DFT results

Task: estimate the LAK on r2SCAN geometries result for a Ga atom (bonded to 5 O; 3.93 Å from the defect) at an O vacancy holding one H (charge +1; as H on metal; the missing O was bonded to 2 In and 2 Ga; nearest metals Ga at 1.8 Å, Ga at 2.1 Å, In at 2.5 Å, In at 2.6 Å and In at 3.6 Å) in non-crystalline In–Ga–Zn oxide with [In]:[Ga]:[Zn] = 3:2:1 (remark: such values missed their lab check; a learned potential made the glass).
Answer: quadrupole coupling C_Q of ⁷¹Ga -6.6 MHz

Q: What does HSE06 on r2SCAN geometries give for a Ga atom (bonded to 4 O; 3.50 Å from the defect) at interstitial H (charge -1; as a hydroxyl; nearest metals Zn at 2.3 Å, Zn at 2.4 Å, In at 2.4 Å, Zn at 2.5 Å and Ga at 3.3 Å) in amorphous In-Ga-Zn oxide (In:Ga:Zn = 2:1:2) (remark: such values missed their lab check; a learned potential made the glass; it may ionize in a larger cell; metals trap two of the electrons, and in HSE06 such forms are almost never as stable as charge +1)?
A: The quadrupole coupling C_Q of ⁷¹Ga is -11.5 MHz.

Task: estimate the LAK on r2SCAN geometries result for a Ga atom (bonded to 5 O at 1.86 to 2.12 Å) in non-crystalline In–Ga–Zn oxide with [In]:[Ga]:[Zn] = 1:4:1 (defect-free quenched configuration #7) (remark: such values missed their lab check; a learned potential made the glass; the sign means little, as η is near 1).
Answer: quadrupole coupling C_Q of ⁷¹Ga -18.2 MHz

Task: estimate the LAK on r2SCAN geometries result for a Ga atom (bonded to 5 O at 1.84 to 2.34 Å) in Ga-Zn-O in the amorphous phase (Ga:Zn at. ratio 2:1) (defect-free quenched configuration #5) (remark: such values missed their lab check; a learned potential made the glass).
Answer: quadrupole coupling C_Q of ⁷¹Ga 26.3 MHz

Task: estimate the r2SCAN with semicore states result for a Ga atom (bonded to 4 O at 1.86 to 1.90 Å) in Ga-Zn-O in the amorphous phase (Ga:Zn at. ratio 1:1) (defect-free quenched configuration #8) (remark: such values missed their lab check; a learned potential made the glass).
Answer: quadrupole coupling C_Q of ⁷¹Ga 14.9 MHz

Task: estimate the LAK on r2SCAN geometries result for a Ga atom (bonded to 4 O; 2.74 Å from the defect) at interstitial H (charge +1; as a hydroxyl; nearest metals Ga at 2.4 Å, Ga at 2.5 Å, Ga at 2.7 Å, Ga at 3.1 Å and Ga at 3.4 Å) in Ga-Zn-O in the amorphous phase (Ga:Zn at. ratio 5:1) (remark: such values missed their lab check; a learned potential made the glass; includes a lasting rearrangement of the glass; the sign means little, as η is near 1).
Answer: quadrupole coupling C_Q of ⁷¹Ga -15.7 MHz

Task: estimate the HSE06 on r2SCAN geometries result for a Ga atom (bonded to 5 O; 3.01 Å from the defect) at interstitial H (charge -1; as H on metal; nearest metals In at 1.8 Å, In at 1.9 Å, Ga at 2.6 Å, Ga at 3.0 Å and Ga at 3.1 Å) in amorphous In-Ga oxide (In:Ga = 1:2) (remark: such values missed their lab check; a learned potential made the glass; usually not the lowest form at this charge; includes a lasting rearrangement of the glass).
Answer: quadrupole coupling C_Q of ⁷¹Ga 7.6 MHz

Task: estimate the HSE06 on r2SCAN geometries result for a Ga atom (bonded to 4 O; 2.80 Å from the defect) at interstitial H (charge -1; as a hydroxyl; nearest metals Zn at 2.4 Å, Ga at 2.4 Å, Ga at 2.6 Å, Ga at 2.8 Å and Zn at 3.1 Å) in non-crystalline In–Ga–Zn oxide with [In]:[Ga]:[Zn] = 1:3:6 (remark: such values missed their lab check; a learned potential made the glass; metals trap two of the electrons, and in HSE06 such forms are almost never as stable as charge +1).
Answer: quadrupole coupling C_Q of ⁷¹Ga -19.5 MHz